At the r2SCAN+DMFT at 600 K with no U on the anions level, triclinic Nb2V4O9 (space group P-1) shows a photon energy at which an insulator's DMFT absorption coefficient reaches 5 μm⁻¹ of 1.3 eV, a DMFT solar absorptance of an insulating film 200 nm thick of 76 %, an absorption coefficient at a wavelength of 633 nm from dynamical mean-field theory of 12.4 per μm and a R(633 nm) from DMFT of 22 %.